DFT results

Q: What does PBEsol ΔSCF on HSE06 geometries give for an O atom (bonded to 2 Zr at 2.05 to 2.18 Å and 1 Hf at 2.06 Å; 2.5 Å from the defect's centre; 2.9 Å into the orthorhombic Hf0.5Zr0.5O2 from the interface) at an O vacancy (charge -2; 1.8 Å into the orthorhombic Hf0.5Zr0.5O2 from the interface) in a stack of orthorhombic-phase (100) Hf$_{0.5}$Zr$_{0.5}$O$_2$ on top of a-SiO$_2$ (remark: atoms' shifts narrowly missed their lab check; one small model of the interface; the alloy is an ordered stand-in)?
A: The O 1s CLS vs. the same atom with the defect absent is 0.00 eV, the O 1s ΔBE, initial-state part (with defect minus without, same atom) is 0.02 eV and the O 1s chemical shift due to final-state effects, relative to the same atom in the defect-free system is -0.02 eV.

Task: estimate the HSE result for CaCu5-type YCu$_5$ (structure optimized with r2SCAN).
Answer: (ρ₀λ)_a, constant mean free path 13.4 ×10⁻¹⁶ Ω m², (ρ₀λ)_c, constant mean free path 6.28 ×10⁻¹⁶ Ω m² and resistivity × mean free path (constant MFP, based on direction-averaged conductivity) 9.71 ×10⁻¹⁶ Ω m²

Q: What does rev-vdW-DF2 give for MoO(HCl)NCl3 adsorbed on Mo/N-terminated β-Mo2N(001) (remark: some starts fell apart, so it may be short-lived)?
A: The Bader charge on the adsorbate (net) is -2.42 e, the work function shift on adsorption at 1 adsorbate per 1.08 nm² is -0.05 eV and the largest harmonic frequency of the adsorbed species is 2776 1/cm.

Q: What does RPBE + Boltzmann transport with electron-phonon scattering give for orthorhombic LaNi (Cmcm, No. 63) (b > c > a) (remark: the same calculation in r2SCAN missed its lab check on Hall coefficients for a constant mean free path; so anisotropic that a polycrystal's value can lie far from the mean)?
A: The ordinary Hall effect (OHE) coefficient in a weak a-axis magnetic field at 295 K (negative for electrons) is -2.38 ×10⁻¹⁰ m³/C, the weak-field ordinary Hall coefficient at 295 K with the magnetic field along the b axis is 0.583 ×10⁻¹⁰ m³/C, the initial slope dρ_H/dB of the ordinary Hall resistivity at 295 K for B ∥ c (negative if electron-like) is -1.08 ×10⁻¹⁰ m³/C, the orientationally averaged weak-field ordinary Hall coefficient at 295 K is -0.959 ×10⁻¹⁰ m³/C and the phonon-limited Hall mobility at 295 K from direction-averaged transport coefficients is 2.8 cm2/V·s.

Q: What does r2SCAN+rVV10 give for the etch step (*N)2(*NH)Si(NH2) + HF(g) + H2O(g) → (*N)2SiF(NH2)···*NH2 + H2O(g) (HF adding across the Si-N back bond (to *NH), with H2O as the proton's relay) on β-Si$_3$N$_4$(0001) with a NH$_2$ coverage of 6.0 nm⁻² and a NH coverage of 6.0 nm⁻² (surface unit cell of 1.50 nm²)?
A: The d(Si–F) of the new bond in the product is 1.83 Å and the d(N–H) of the new bond in the product is 1.06 Å.

Task: estimate the HISS result for a Si dangling bond with two C back-bonds and one N back-bond near the nitridated SiO$_2$/4H-SiC(11$\bar{2}$0) interface (0.6 Å into the 4H-SiC from interface 2, total charge +1, reaction: Si-H + H on an anion → bare Si + H2) (remark: one path at one site in one model; the same calculation in HSE06 missed its lab check).
Answer: activation energy for the reverse reaction, E$_a$,r 0.46 eV

Q: What does LAK on r2SCAN geometries give for an O atom (bonded to 2 In and 1 Ga at 1.91 to 2.15 Å) in amorphous In-Ga oxide (In:Ga = 3:1) (defect-free, quenched sample 1) (remark: such values missed their lab check; a learned potential made the glass)?
A: The electric quadrupole coupling constant C_Q of the O-17 nucleus is -3.96 MHz.

Task: estimate the RPBE//rev-vdW-DF2 result for the (11-21) surface of NbSi2 (P6422) (outer planes as cut: NbSi/Si/Si/NbSi at depths of 0.0/0.1/1.5/1.6 Å) (remark: not checked against measurements).
Answer: surface energy per unit area 2.27 J/m²

Task: estimate the PBE0-D3(BJ)//ωB97X-D3(BJ) result for the gas-phase DI channel e⁻ + TaH$_2$ → 2e⁻ + TaH⁺ + H (remark: not checked against measurements; a ground state's spin is unsure).
Answer: 0 K thermochemical threshold energy 10.05 eV

Q: What does TASK on r2SCAN+rVV10 geometries give for a short-circuited W(110)/Hf$_{0.5}$Zr$_{0.5}$O$_2$(001)/W(110) capacitor with a polar Pca2_1 film (8 cation planes thick, ordered alloy, bcc W strained to fit the film, abrupt single-domain model, polarization counted from cubic fluorite, with 1/2 O removed for each outermost cation at its top interface, polarized toward the top interface) (remark: not checked against measurements)?
A: The out-of-plane electric field in the film (negative when opposite to the polarization) is -3.0 MV/cm.

Task: estimate the HSE06 ΔSCF on r2SCAN geometries result for a pair made of a N substitutional and a Ge substitutional (N$_{Si}$–Ge$_{Si}$) in diamond cubic Si (charge -1, atom: Si with 1 N at 1.83 Å and 3 Si at 2.35 to 2.43 Å, 1.8 Å from the defect) (remark: such values missed their lab check; one k-point can split like atoms by about 0.3 eV; the frozen core may make Si's shifts 10 to 20% too large).
Answer: ΔBE(Si 2p) vs. defect-free bulk 0.67 eV

Q: What does rev-vdW-DF2 give for the reaction Cu(dmap)* → Cu* + dmap* on Cu(111) (dmap: 1-dimethylamino-2-propoxide) (remark: this method puts whole depositions too far uphill)?
A: The ΔE of reaction with adsorbates at infinite separation is 0.28 eV.

Q: What does DFT-LDA give for wz-Al$_{0.67}$Sc$_{0.33}$N with a cation-site Y concentration of 12.5% (stress-free, Al$_{26}$Sc$_{16}$Y$_6$N$_{48}$ SQS supercell, one configuration, monodomain) (remark: the same calculation in r2SCAN+rVV10 missed its lab check)?
A: The piezoelectric charge constant d33 is 48.4 pm/V, the piezoelectric charge constant d31 is -17.6 pm/V, the piezoelectric charge constant d15 is -2.5 pm/V and the effective thin-film piezoelectric constant d33,f, clamped in plane, along c is 19.22 pm/V.

Task: estimate the r2SCAN+rVV10 result for an N atom (in C2H5N; bonded to 2 C, and to 2 Ru of the surface) of the adsorbed product of the step NMe2* → MeN=CH2* + H* (earlier: NMe2 is adsorbed alone) on uncovered (0001) face of ruthenium (surface concentration Γ = 0.99 nm⁻²) (remark: the product may have lower forms).
Answer: smallest bonded N–C distance 1.44 Å, longest N–C bond length 1.46 Å, N–Ru bond length to the surface 2.09 Å and perpendicular height above the outermost heavy atom of the adsorbate-free substrate 1.7 Å

Task: estimate the B2GP-PLYP-D3(BJ)//ωB97X-D3(BJ) result for cleavage of the Ta(NH$_2$)–O bond in gas-phase TaO(NH$_2$) (remark: not checked against measurements; spin-contaminated).
Answer: bond dissociation energy at 0 K 8.15 eV

Q: What does HISS give for N on O's site in amorphous In-Ga-Zn oxide (In:Ga:Zn = 1:1:4) (at an O site originally bonded to Zn at 1.87 Å, Zn at 1.92 Å, Zn at 1.93 Å, In at 2.24 Å) (remark: a learned potential made the glass; not checked against measurements, and a related check on crystals missed; a single hole may be bound too weakly; one site in one model)?
A: The donor ionization energy (1+/0) is 1.07 eV, the E$_{CBM}$ - E(0/1−) is 0.96 eV, the E(1+/0) - E$_{VBM}$ is 2.15 eV and the acceptor ionization energy (0/1−) is 2.26 eV.